* 3C-SiC (space group F-43m), substitutional In impurity at the Si site, 1 of 16 replaced: r2SCAN lattice constant a 4.401 Å, mean distance from the doped site to its 4 nearest neighbours 2.140 Å, change in volume per atom 3.170 %